We ran LDA on wz-GaN:Zn,Hf with 16.7% Zn and 16.7% Hf as percentages of all cation sites ((0001) film at +2% biaxial strain, one quasi-random Ga32Zn8Hf8N48 cell) (remark: not checked against measurements) and found that its unit-cell parameter a is 3.294 angstrom and its cell length c is 5.078 angstrom.